{"formula": "Ge3Si5", "sg": "Cmm2", "case": "-0.8% uniaxial strain along [010]", "xc": "r²SCAN", "calculated band gap [eV]": 0.53}
{"formula": "TiTa3NbC5", "sg": "R3m", "xc": "PBEsol", "density of states within about 0.2 eV of the Fermi level [states/eV per atom]": 0.302}
{"formula": "SrSc2ZrO6", "sg": "I-42m", "xc": "PBEsol", "electron effective mass [electron masses]": 5.96}
{"formula": "Hg2Zn2S3Se", "sg": "P3m1", "xc": "RPBE", "bulk modulus [GPa]": 50}
{"formula": "MnPtPdNi5", "sg": "Pmmm", "xc": "PBEsol", "volume [Å³ per atom]": 11.9}
{"formula": "RuCoNiSi6", "sg": "Imm2", "xc": "MS2", "remark": "doubtful: it includes the strain energy of another functional's geometry", "formation energy [eV per atom]": -0.22}
{"formula": "NbP", "sg": "P63/mmc", "xc": "revPBE", "density of states within about 0.2 eV of the Fermi level [states/eV per atom]": 0.452, "energy relative to the I41md structure [meV/atom]": 56.51}
{"formula": "AuCu3-type YSn3", "sg": "Pm-3m", "case": "-3.6% uniaxial strain along [111]", "xc": "PBEsol", "lowest optical phonon at the zone centre (negative if imaginary) [cm⁻¹]": 75.60}
{"formula": "CdHgTe2", "sg": "P3m1", "xc": "PBEsol", "density [g/cm³]": 6.893, "mean distance to the nearest neighbour [Å]": 2.809, "lattice constant a [Å]": 4.586, "lattice constant c [Å]": 7.516, "mean distance from the Te site to its 4 nearest neighbours [Å]": 2.812}
{"formula": "PtNiO4", "sg": "C2/m", "xc": "PBE+D3(BJ)", "lattice constant a [Å]": 8.895, "lattice constant b [Å]": 2.997, "lattice constant c [Å]": 5.168, "density [g/cm³]": 7.843, "mean distance to the nearest neighbour [Å]": 1.927, "β of the conventional cell [°]": 102.4}
{"formula": "GaAl3O6", "sg": "R-3", "case": "+2% uniaxial strain along [11-20]", "xc": "PET-OMAD-S (machine-learned potential)", "energy relative to the unstrained cell [meV/atom]": 3.883, "uniaxial stress, positive in tension [GPa]": 7.042}
{"formula": "NbMoPt6", "sg": "P-6m2", "case": "-1% uniaxial strain along [0001]", "xc": "PBEsol", "density of states within about 0.2 eV of the Fermi level [states/eV per atom]": 0.610, "energy relative to the unstrained cell [meV/atom]": 1.864, "uniaxial stress, positive in tension [GPa]": -3.654}